Calculated properties

Formula  Space group  Case  Theory  Remark  Result
elementary step Hf(NH)Cl₃* → HfNCl₃* + H* at the Hf/N-terminated (100) surface of HfN  -  -  RPBE//rev-vdW-DF2  the program warned about an electronic state  energy barrier for the surface reaction from the adsorbed initial state 1.86 eV
the gas-phase ligand exchange Cu(acac)2 + BH3 → CuH(acac) + BH2OC(CH3)(CHC(CH3)(O))  -  acac: acetylacetonate  ωB97M-V//ωB97X-D3(BJ)  not checked against measurements  enthalpy change of the reaction at 298 K -29.8 kJ mol⁻¹; molar Gibbs energy change on reaction at 100 °C and a pressure of 1 bar -42.7 kJ mol⁻¹; molar Gibbs energy change on reaction at 200 °C and a pressure of 1 bar -46.9 kJ mol⁻¹; molar Gibbs energy change on reaction at 300 °C and a pressure of 1 bar -51.1 kJ mol⁻¹; molar Gibbs energy change on reaction at 400 °C and a pressure of 1 bar -55.3 kJ mol⁻¹
gaseous GaCl2⁻  -  singlet, anion of: gallium dichloride  ωB97X-D3(BJ)  -  Ga–Cl interatomic distance (central atom to ligand) 2.362 Å; Cl–Ga–Cl interatomic angle 98 °
gas-phase dissociative ionization e⁻ + Ir(MeCp)(C4H6) → Ir(C4H6) + MeCp⁺ + 2 e⁻  -  ligand: butadiene  PBE0-D3(BJ)//ωB97X-D3(BJ)  not checked against measurements; a ground state's spin is unsure  thermodynamic threshold (T = 0 K) 13.33 eV
an N vacancy near the interface of Si3N4 on Si(001)  -  0.1 Å into the Si from interface 1, total charge +1, reaction: among the atoms of the N vacancy + H2, a step that breaks H-H and forms Si-H and Si-H  HISS  one path at one site in one model; not checked against measurements  reaction energy, ΔE -2.16 eV
solid Co(tBu-amd)2  -  molecular crystal, space group Aea2, 2 formula units per primitive cell  rev-vdW-DF2  -  average length of the Co–N bonds 2.001 Å; smallest intermolecular H–H separation 2.09 Å; smallest intermolecular C–H separation 2.83 Å; smallest intermolecular C–C separation 3.61 Å
HNMe2 adsorbed on bare α-MoO3(010)  -  0.77 intact molecules per nm²  r2SCAN+rVV10  the gap nearly closes, so it's sensitive to the cell and method  shortest nonbonded H···O distance between adsorbate H and surface O 2.51 Å; largest change in d(C–N) from the free to the adsorbed molecule -0.016 Å; largest change in d(C–H) from the free to the adsorbed molecule -0.013 Å
interstitial O in non-crystalline In-Ga oxide of metal ratio In:Ga = 1:1  -  mean over 5 sites with 2 In + 2 Ga around the defect's anion, Fermi level at the conduction band minimum, against ½O2  HSE06 hybrid DFT  a learned potential made the glass; not checked against measurements, and a related check on crystals missed  formation energy of the defect in the -2 charge state -0.79 eV
HfO2  Pca21  P migration by the interstitial mechanism, path: the lowest for long-range travel along one line, charge -1  DFT (PBEsol)  not checked against measurements  migration barrier E_m 0.59 eV
single Pb atom on freestanding pristine monolayer 1T-HfSe₂  -  -  HSE06+rVV10 on r2SCAN+rVV10 geometries  the same calculation in r2SCAN+rVV10 missed its lab check; may not be converged  E_ads at the most favorable site, referenced to the isolated atom, positive for binding 1.90 eV; E_TS − E_free atom for penetration through the sheet 2.10 eV
gas-phase dissociative ionization e⁻ + AlMe3(NMe3) → AlMe2(NMe3) + CH3⁺ + 2 e⁻  -  -  r2SCAN-D4//ωB97X-D3(BJ)  not checked against measurements  thermodynamic threshold (T = 0 K) 13.54 eV
H–Si(111) (one Si–H bond per top-layer atom)  -  Mo atom (in Cl2HMoO2; bonded to 2 O, H and 2 Cl, and to Si of the surface) of reacted MoO2Cl2 (split into Cl2MoO (on H and Si) and O (on Si)), surface coverage 0.87 nm⁻²  r2SCAN ΔSCF on r2SCAN+rVV10 geometries  not checked against measurements; other products may be lower; less sure, as electrons probably drifted into a level that the hole pulls down; less sure for a transition metal in a compound  Mo 3d5/2 BE shift relative to gas-phase MoO₂Cl₂ (Mo bonded to 2 O and 2 Cl) -4.87 eV; final-state term of ΔE_B(Mo 3d5/2) relative to Mo coordinated to 2 O and 2 Cl in gaseous MoO₂Cl₂ -2.49 eV